Simulation summary

Crystal & Symmetry & Functional & Remark & Result \\
\hline
InB$_2$P$_2$As & P3m1 & PBEsol & - & elastic constant C$_{33}$ 242.1 GPa; elastic constant C$_{44}$ 27.53 GPa; Poisson's ratio (Hill) 0.308; H$_V$ (empirical estimate) 6.299 GPa; isotropic aggregate V$_P$ 5.665 km/s; polycrystalline transverse sound velocity 2.981 km/s \\
L12 scandium trialuminide & - & PBEsol & without LO-TO splitting & maximum zone-center phonon frequency (no LO-TO splitting) 338 cm-1 \\